Relaxed structures from a DFT study of an ordered monolayer of the thiol C10H5F17S (R-SH → RS* + ½ H2, R = 1H,1H,2H,2H-perfluorodecyl) on bare Re(0001)

They can include metastable forms, forms that only their symmetry keeps from distorting, and reference structures, such as a clean host or a free molecule. Many lattices were held, and may come from another functional. Learned potentials proposed many of the starting structures, and made any amorphous part.

A slab (10 C, 17 F, 4 H, 16 Re and 1 S atoms), relaxed in rev-vdW-DF2 with the first 8 atoms held:
48
Lattice="-2.7515 -4.7658 0 4.1273 -2.3829 0 0 0 42" pbc="T T F"
Re 1.376 -5.56 1
Re 0 -3.177 1
Re 2.751 -3.177 1
Re 1.376 -0.794 1
Re -1.376 -3.971 3.226
Re 1.376 -3.971 3.226
Re 0 -1.589 3.226
Re 2.752 -1.589 3.226
Re -0.014 -3.167 5.518
Re 2.732 -3.166 5.512
Re 1.359 -0.785 5.518
Re 1.361 -5.551 5.588
Re -0.007 -1.583 7.591
Re -1.369 -3.974 7.669
Re 1.357 -3.899 7.707
Re 2.681 -1.61 7.703
S 1.38 -5.574 9.418
H -0.514 -2.697 11.192
C 1.545 -5.763 11.251
H -2.396 -4.454 11.406
H 0.578 -5.486 11.694
H 2.434 -3.831 11.688
C -1.438 -2.516 11.771
C -1.182 -2.862 13.229
F -0.722 -4.166 13.316
F 1.061 -2.124 13.283
F 3.589 -3.034 13.734
F 1.77 -5.176 13.936
C -0.138 -1.943 13.932
C 0.054 -2.181 15.472
F 0.453 -3.472 15.645
F 2.305 -1.422 15.588
F -2.06 -4.717 15.995
F -1.153 -1.997 16.077
C 1.091 -1.24 16.179
C 1.234 -1.49 17.727
F 0.73 -5.485 17.877
F 1.638 -2.779 17.916
F -0.89 -4.019 18.279
F 0.016 -1.314 18.309
C -0.494 -5.313 18.452
C -0.354 -5.568 19.993
F 1.896 -4.743 20.181
F 2.807 -2.084 20.197
F -1.561 -5.381 20.598
C 0.667 -4.642 20.729
F 0.268 -3.354 20.689
F 0.735 -5.033 22.021

A slab (10 C, 17 F, 4 H, 16 Re and 1 S atoms), relaxed in rev-vdW-DF2 with the first 8 atoms held:
48
Lattice="2.7515 4.7658 0 -5.503 0 0 0 0 42" pbc="T T F"
Re -2.751 1.589 1
Re 0 1.589 1
Re -1.376 3.971 1
Re 1.376 3.971 1
Re -4.127 0.794 3.226
Re -1.376 0.794 3.226
Re -2.751 3.177 3.226
Re 0 3.177 3.226
Re -2.746 1.589 5.522
Re -0.004 1.59 5.521
Re 1.377 3.966 5.532
Re -1.377 3.978 5.57
Re -1.373 0.794 7.603
Re -4.121 0.858 7.69
Re -2.79 3.164 7.684
Re 0.038 3.164 7.675
S -1.382 3.964 9.466
H -2.239 1.012 10.801
H -4.776 1.082 10.825
C -4.218 0.167 11.067
C -2.811 0.454 11.566
H -2.036 4.306 11.765
H 0.476 4.284 11.787
F -3.35 2.568 12.505
F -0.71 2.184 12.571
C -2.864 1.307 12.822
C -1.471 1.489 13.487
F -0.916 0.251 13.643
F -3.718 0.773 13.759
C -1.355 2.255 14.861
F -0.15 2.894 14.855
F -2.351 3.186 14.927
F -2.391 0.444 16.024
C -1.409 1.374 16.156
F -0.207 0.742 16.293
F -0.992 3.369 17.406
C -1.7 2.206 17.459
F -3.034 2.499 17.497
F -1.783 0.172 18.708
C -1.311 1.452 18.779
F 0.048 1.417 18.874
F -1.685 3.472 20.015
F -3.215 1.869 20.137
C -1.881 2.12 20.076
F -1.228 0.256 21.442
C -1.25 1.609 21.413
F 0.005 2.076 21.569
F -2.005 2.054 22.442

A slab (10 C, 17 F, 4 H, 16 Re and 1 S atoms), relaxed in rev-vdW-DF2 with the first 8 atoms held:
48
Lattice="-2.7515 -4.7658 0 4.1273 -2.3829 0 0 0 42" pbc="T T F"
Re 1.376 -5.56 1
Re 0 -3.177 1
Re 2.751 -3.177 1
Re 1.376 -0.794 1
Re -1.376 -3.971 3.226
Re 1.376 -3.971 3.226
Re 0 -1.589 3.226
Re 2.752 -1.589 3.226
Re 1.361 -5.556 5.53
Re -0.015 -3.166 5.513
Re 2.742 -3.169 5.525
Re -1.389 -5.552 5.584
Re 0.006 -6.352 7.648
Re 1.37 -3.969 7.596
Re -1.37 -3.898 7.705
Re -0.07 -1.619 7.71
S 1.282 -0.756 9.486
H 1.531 -6.269 10.85
C -2.139 -4.854 11.099
H 2.822 -3.495 11.098
H -1.258 -4.709 11.74
C -0.387 -1.065 11.709
H 0.041 -2.078 11.766
C 3.402 -2.998 13.121
F 2.865 -1.719 13.092
F 1.171 -3.781 13.229
F -1.325 -2.827 13.689
C 2.384 -3.921 13.861
F 0.424 -0.562 13.871
C 2.212 -3.644 15.399
F 1.82 -2.345 15.538
F -0.045 -4.385 15.578
F 1.568 -5.858 15.975
F -0.705 -1.435 15.999
C 1.181 -4.563 16.146
C 1.071 -4.283 17.694
F -1.176 -5.049 17.899
F 0.679 -2.989 17.865
F 0.449 -6.507 18.307
F 2.298 -4.454 18.259
C 0.058 -5.209 18.457
C -0.054 -4.919 19.995
F -0.456 -3.632 20.178
F 0.45 -0.972 20.253
F 1.165 -5.093 20.581
F 2.085 -2.353 20.757
C 1.69 -1.062 20.774
F -1.099 -5.407 22.059

A slab (10 C, 17 F, 4 H, 20 Re and 1 S atoms), relaxed in rev-vdW-DF2 with the first 10 atoms held:
52
Lattice="-5.503 -4.7658 0 4.1273 -2.3829 0 0 0 42" pbc="T T F"
Re -1.376 -5.56 1
Re -2.752 -3.177 1
Re 0 -3.177 1
Re 2.751 -3.177 1
Re 1.376 -0.794 1
Re -4.127 -3.971 3.226
Re -1.376 -3.971 3.226
Re 1.376 -3.971 3.226
Re 0 -1.589 3.226
Re 2.752 -1.589 3.226
Re -1.392 -5.566 5.53
Re -2.764 -3.181 5.53
Re -0.014 -3.18 5.512
Re 1.366 -0.799 5.507
Re 2.735 -3.182 5.605
Re -4.122 -3.965 7.613
Re -1.373 -3.988 7.615
Re -2.767 -6.289 7.707
Re 1.305 -4.019 7.726
Re 0.021 -1.609 7.668
S 2.763 -3.212 9.428
H -0.923 -3.385 10.705
H -2.626 -3.008 11.071
C -1.291 -1.299 11.219
C -1.586 -2.788 11.361
H -0.279 -1.027 11.554
H 2.092 -3.057 11.735
F -0.851 -5.506 12.431
F -2.986 -4.949 12.575
C -1.357 -3.217 12.796
C -1.743 -4.704 13.098
F -0.019 -3.065 13.116
F -2.066 -2.405 13.651
F 2.189 -2.106 14.432
F 0.22 -0.22 14.373
C -1.757 -5.075 14.625
C -2.092 -6.571 14.962
F -0.528 -4.78 15.137
F -2.693 -4.293 15.234
F -0.417 -2.068 16.159
F 1.639 -3.767 16.535
C 3.355 -2.11 16.506
C -1.18 -1.196 16.874
F -0.924 -6.62 17.055
F -3.068 -6.044 17.065
F -1.599 -3.826 18.02
C -1.011 -1.537 18.401
F 0.302 -1.794 18.651
F 0.975 -4.912 18.885
C -1.828 -2.79 18.858
F 2.729 -2.866 19.174
F -1.434 -3.139 20.102

A slab (10 C, 17 F, 4 H, 20 Re and 1 S atoms), relaxed in rev-vdW-DF2 with the first 10 atoms held:
52
Lattice="-5.503 -4.7658 0 4.1273 -2.3829 0 0 0 42" pbc="T T F"
Re -1.376 -5.56 1
Re -2.752 -3.177 1
Re 0 -3.177 1
Re 2.751 -3.177 1
Re 1.376 -0.794 1
Re -4.127 -3.971 3.226
Re -1.376 -3.971 3.226
Re 1.376 -3.971 3.226
Re 0 -1.589 3.226
Re 2.752 -1.589 3.226
Re -2.764 -3.181 5.513
Re -0.017 -3.182 5.532
Re 2.739 -3.178 5.529
Re 1.364 -0.8 5.507
Re -1.392 -5.561 5.607
Re 1.383 -3.976 7.613
Re -0.004 -1.605 7.613
Re -4.112 -3.993 7.67
Re -1.38 -3.907 7.719
Re 2.683 -1.628 7.712
S -1.361 -5.574 9.438
H -2.977 -3.102 10.604
C -0.901 -5.75 11.247
F -0.271 -3.045 11.239
H -1.018 -6.826 11.434
F 1.92 -3.376 11.357
C 0.53 -5.296 11.504
H -1.655 -5.199 11.824
C 0.705 -3.819 11.837
H -3.158 -3.505 12.325
F 0.003 -1.241 13.214
F 2.179 -1.65 13.282
C 0.665 -3.511 13.372
F -0.588 -3.841 13.827
C 0.961 -2.026 13.785
F 1.565 -4.33 13.996
F -0.745 -6.559 14.958
F -2.795 -4.842 15.338
C 0.991 -1.742 15.332
C -4.099 -5.03 15.691
F -0.244 -1.993 15.848
F 1.892 -2.581 15.913
F -0.055 -4.704 16.743
C -4.251 -4.657 17.212
F -2.292 -3.279 17.395
F -1.449 -7.023 17.526
C -3.642 -3.258 17.576
F -3.64 -5.607 17.975
C 0.236 -5.162 19.045
F 0.811 -3.944 19.188
F -1.079 -5.053 19.316
F -3.335 -3.63 19.932

A slab (10 C, 17 F, 4 H, 20 Re and 1 S atoms), relaxed in rev-vdW-DF2 with the first 10 atoms held:
52
Lattice="-5.503 -4.7658 0 4.1273 -2.3829 0 0 0 42" pbc="T T F"
Re -1.376 -5.56 1
Re -2.752 -3.177 1
Re 0 -3.177 1
Re 2.751 -3.177 1
Re 1.376 -0.794 1
Re -4.127 -3.971 3.226
Re -1.376 -3.971 3.226
Re 1.376 -3.971 3.226
Re 0 -1.589 3.226
Re 2.752 -1.589 3.226
Re -1.387 -5.573 5.522
Re -2.763 -3.19 5.514
Re 2.739 -3.193 5.543
Re 1.355 -0.809 5.533
Re 0.004 -3.181 5.581
Re -2.73 -6.365 7.613
Re -4.143 -3.991 7.615
Re -1.423 -3.976 7.617
Re 1.37 -4.01 7.719
Re 0.006 -1.544 7.734
S 0.598 -2.854 9.695
H -1.721 -3.775 9.873
C -0.877 -3.573 10.575
H -0.165 -5.628 10.687
F -2.72 -5.727 11.121
H -1.22 -2.755 11.23
C -0.531 -4.83 11.361
C -1.783 -5.333 12.058
H 0.244 -4.627 12.117
F 0.375 -0.404 12.312
F -2.349 -4.303 12.791
F 1.842 -2.815 12.889
C -1.539 -6.52 13.037
C 2.722 -2.31 13.811
F -0.629 -6.079 13.956
F -0.697 -2.162 14.134
F 2.14 -1.279 14.479
C -1.092 -1.067 14.849
F 0.739 -4.083 14.992
F -0.089 -0.657 15.674
F -2.044 -3.825 15.833
C 1.832 -3.847 15.772
F 1.597 -2.788 16.592
C -2.075 -2.74 16.66
F -0.261 -5.444 17.121
F -0.883 -2.62 17.311
C -3.176 -2.98 17.746
F -3.022 -5.385 17.832
C -3.023 -4.279 18.606
F 0.95 -4.321 18.624
F -1.89 -4.247 19.338
F -4.079 -4.347 19.45

A slab (10 C, 17 F, 4 H, 24 Re and 1 S atoms), relaxed in rev-vdW-DF2 with the first 12 atoms held:
56
Lattice="-6.8788 2.3829 0 -2.7515 -4.7658 0 0 0 42" pbc="T T F"
Re -5.503 -3.177 1
Re -2.752 -3.177 1
Re -6.879 -0.794 1
Re -4.127 -0.794 1
Re -1.376 -0.794 1
Re -5.503 1.589 1
Re -4.127 -3.971 3.226
Re -8.255 -1.589 3.226
Re -5.503 -1.589 3.226
Re -2.752 -1.589 3.226
Re -6.879 0.794 3.226
Re -4.127 0.794 3.226
Re -5.472 -3.174 5.544
Re -2.724 -3.171 5.534
Re -6.852 -0.784 5.512
Re -4.093 -0.787 5.539
Re -5.474 1.596 5.525
Re -1.356 -0.779 5.576
Re -8.213 -1.583 7.621
Re -5.493 -1.579 7.605
Re -6.847 0.801 7.618
Re -4.119 0.812 7.619
Re -4.088 -3.912 7.739
Re -2.78 -1.624 7.724
S -1.939 -0.481 9.684
H -6.504 0.985 9.957
H -8.352 -0.884 10.149
F -5.653 -1.22 10.516
C -7.42 1.011 10.591
C -7.85 -0.388 11.012
F -7.175 -2.636 11.322
C -6.718 -1.33 11.397
H -7.185 1.663 11.448
H -1.708 -2.74 11.831
F -4.445 -2.778 12.273
C -6.126 -1.146 12.825
F -5.417 0.024 12.846
C -5.21 -2.326 13.314
F -6.023 -3.338 13.724
F -7.164 -1.033 13.712
F -3.165 -1.293 13.942
F -3.235 -4.089 14.389
C -4.236 -1.94 14.489
C -3.72 -3.185 15.298
F -4.876 -1.097 15.348
F -1.565 -2.223 15.774
F -4.773 -3.741 15.964
F -8.38 -2.607 16.154
C -2.608 -2.873 16.365
C -8.912 -1.76 17.085
F -3.159 -2.051 17.307
F -6.694 -0.939 17.536
F -0.292 -0.018 17.741
C -7.783 -1.472 18.131
F -7.43 -2.647 18.7
F -8.211 -0.632 19.097

A slab (10 C, 17 F, 4 H, 24 Re and 1 S atoms), relaxed in rev-vdW-DF2 with the first 12 atoms held:
56
Lattice="-6.8788 2.3829 0 -2.7515 -4.7658 0 0 0 42" pbc="T T F"
Re -5.503 -3.177 1
Re -2.752 -3.177 1
Re -6.879 -0.794 1
Re -4.127 -0.794 1
Re -1.376 -0.794 1
Re -5.503 1.589 1
Re -4.127 -3.971 3.226
Re -8.255 -1.589 3.226
Re -5.503 -1.589 3.226
Re -2.752 -1.589 3.226
Re -6.879 0.794 3.226
Re -4.127 0.794 3.226
Re -5.473 -3.174 5.535
Re -2.723 -3.171 5.532
Re -6.854 -0.782 5.514
Re -4.092 -0.787 5.535
Re -5.477 1.596 5.53
Re -1.352 -0.781 5.578
Re -8.206 -1.587 7.62
Re -5.489 -1.583 7.599
Re -6.845 0.795 7.64
Re -4.113 0.81 7.615
Re -4.083 -3.9 7.728
Re -2.781 -1.627 7.716
S -1.831 -0.521 9.637
H -6.446 0.683 9.805
H -8.438 -0.858 10.52
C -7.287 0.973 10.49
F -6.224 -1.971 10.838
C -7.839 -0.241 11.222
H -6.863 1.726 11.173
F -4.837 0.095 11.719
C -6.815 -1.197 11.819
H -1.631 -2.303 12.034
C -5.666 -0.516 12.624
F -4.258 -2.435 12.744
F -7.484 -2.062 12.667
F -2.75 -0.233 13.296
F -6.245 0.443 13.416
C -4.788 -1.447 13.531
C -3.604 -0.705 14.255
F -2.196 -2.605 14.519
F -5.581 -2.014 14.482
F -4.117 0.343 14.959
F -0.848 -0.18 15.092
C -2.768 -1.597 15.245
C -1.636 -0.817 16.007
F -7 -0.289 16.135
F -3.6 -2.137 16.181
F -8.373 -2.727 16.753
F -2.223 0.113 16.816
C -7.593 0.669 16.902
C -6.443 1.433 17.637
F -1.478 -2.314 17.86
F -5.723 0.531 18.343
F -0.06 -0.029 18.489

A slab (10 C, 17 F, 4 H, 24 Re and 1 S atoms), relaxed in rev-vdW-DF2 with the first 12 atoms held:
56
Lattice="-4.1273 -7.1486 0 4.1273 -2.3829 0 0 0 42" pbc="T T F"
Re 0 -7.943 1
Re -1.376 -5.56 1
Re 1.376 -5.56 1
Re 0 -3.177 1
Re 2.751 -3.177 1
Re 1.376 -0.794 1
Re -2.751 -6.354 3.226
Re 0 -6.354 3.226
Re -1.376 -3.971 3.226
Re 1.376 -3.972 3.226
Re 0 -1.589 3.226
Re 2.752 -1.589 3.226
Re -1.396 -5.557 5.543
Re 1.349 -5.553 5.539
Re -0.023 -3.168 5.531
Re 2.73 -3.168 5.517
Re 1.354 -0.787 5.519
Re -0.003 -7.924 5.573
Re -1.362 -3.969 7.624
Re 1.368 -3.969 7.625
Re -0.042 -1.588 7.63
Re 2.699 -1.571 7.601
Re -2.769 -6.375 7.713
Re -0.006 -6.298 7.732
S 0.592 -7.615 9.702
H -1.766 -8.343 9.913
H -0.39 -0.915 10.361
C -0.88 -8.338 10.589
F 1.162 -3.026 11.031
C 3.501 -2.577 11.167
H -1.103 -7.6 11.378
F -1.634 -2.968 11.434
C 2.249 -3.045 11.891
H 0.21 -0.187 11.885
C 2.343 -4.486 12.485
F 0.015 -4.955 12.565
F -2.783 -4.926 12.939
F 1.969 -2.162 12.917
F -0.662 -2.14 13.265
C 1.131 -4.969 13.356
C 1.266 -6.413 13.971
F -1.068 -6.822 14.156
F 0.98 -4.092 14.388
F -3.827 -6.812 14.524
F -1.719 -4.076 14.71
C 0.076 -6.848 14.905
C 0.206 -8.283 15.537
F 1.991 -1.548 15.731
F -0.017 -5.954 15.928
F -0.781 -1.566 16.157
F -2.787 -5.935 16.293
C -0.985 -8.711 16.461
C 3.246 -2.99 17.101
F -1.084 -7.827 17.495
F 2.116 -3.206 17.814
F 0.176 -0.69 17.935
